B interstitial impurity inside a free-standing octahedral (1T) SnS2 monolayer was studied in HSE06 (remark: a further charge may be stable; a charge is only barely stable), where its favored charge state with the Fermi energy at the gap centre equals 1 e, its upper limit of the stable charge-state range equals 2 e and its minimum stable charge state equals 0.00 e.

Within HSE06, Co adatom on a freestanding 1T-phase HfS2 monolayer is found to have a favored charge state with the Fermi energy at the gap centre of 1 e, an upper limit of the stable charge-state range of 2 e and a minimum stable charge state of 0.00 e.

Within HSE06, Se_S + V_S (same atomic plane) in a free-standing 2H-WS2 ML is found to have a favored charge state with the Fermi energy at the gap centre of 0.00 e, an upper limit of the stable charge-state range of 0.00 e and a minimum stable charge state of -1 e.

an adatom of Si on free-standing monolayer InSe was studied in HSE06 (remark: a further charge may be stable), where its favored charge state with the Fermi energy at the gap centre equals 1 e, its upper limit of the stable charge-state range equals 2 e and its minimum stable charge state equals -1 e.

Within rev-vdW-DF2, an adatom of Ga on free-standing monolayer 2H-WSe2 is found to have a favored charge state with the Fermi energy at the gap centre of 1 e.

Nb on Mo's site beside P on S's site in free-standing monolayer 2H-MoS2 was studied in dielectric-dependent range-separated hybrid r2SCAN, where its favored charge state with the Fermi energy at the gap centre equals -1 e, its upper limit of the stable charge-state range equals 1 e and its minimum stable charge state equals -2 e.

Within HSE06, Ru_i in tellurium-I (each chemical potential set to the energy per atom of the pure element) (remark: an unsure finite-size correction; a lower state may be missing; a hybrid suits this metal reservoir poorly; not checked against measurements) is found to have a preferred defect charge q with the electron chemical potential at mid-gap of 1 e.

Se at the S site of monolayer SnS in its puckered, phosphorene-type phase (free-standing) was studied in rev-vdW-DF2, where its favored charge state with the Fermi energy at the gap centre equals 0.00 e.

Ag replacing one Pd atom in isolated 1L pentagonal PdS2 was studied in dielectric-dependent range-separated hybrid r2SCAN, where its favored charge state with the Fermi energy at the gap centre equals 0.00 e, its upper limit of the stable charge-state range equals 1 e and its minimum stable charge state equals -1 e.

CH2 substituting for N in freestanding monolayer h-BN was studied in HSE06, where its favored charge state with the Fermi energy at the gap centre equals -1 e, its upper limit of the stable charge-state range equals 1 e and its minimum stable charge state equals -1 e.

Within dielectric-dependent range-separated hybrid r2SCAN, free-standing 1T-ZrSe2 monolayer with Co at the Zr site is found to have a favored charge state with the Fermi energy at the gap centre of -1 e, an upper limit of the stable charge-state range of 0.00 e and a minimum stable charge state of -2 e.

N adatom on a freestanding 1T-phase ZrS2 monolayer was studied in HSE06 (remark: a further charge may be stable), where its favored charge state with the Fermi energy at the gap centre equals 0.00 e, its upper limit of the stable charge-state range equals 1 e and its minimum stable charge state equals -1 e.

Within HSE06, an adatom of Cl on the Se face on free-standing monolayer MoSSe (Janus 2H) (remark: a charge is only barely stable) is found to have a favored charge state with the Fermi energy at the gap centre of -1 e, an upper limit of the stable charge-state range of 1 e and a minimum stable charge state of -1 e.

In_Si in free-standing monolayer WSi2N4 was studied in HSE06, where its favored charge state with the Fermi energy at the gap centre equals -1 e, its upper limit of the stable charge-state range equals 0.00 e and its minimum stable charge state equals -1 e.

Rh on Pt's site beside a vacancy of Se in free-standing monolayer 1T-PtSe2 was studied in r2SCAN+rVV10, where its favored charge state with the Fermi energy at the gap centre equals 0.00 e.

Si replacing one Se atom in isolated 1L pentagonal PdSe2 was studied in rev-vdW-DF2, where its favored charge state with the Fermi energy at the gap centre equals 0.00 e.

the Cl adatom defect in free-standing monolayer WTe2 (2H phase) was studied in dielectric-dependent range-separated hybrid r2SCAN (remark: a further charge may be stable), where its favored charge state with the Fermi energy at the gap centre equals -1 e, its upper limit of the stable charge-state range equals 1 e and its minimum stable charge state equals -1 e.

Within dielectric-dependent range-separated hybrid r2SCAN, NO on P's site in free-standing monolayer phosphorene is found to have a favored charge state with the Fermi energy at the gap centre of 0.00 e and a sole stable charge state of 0.00 e.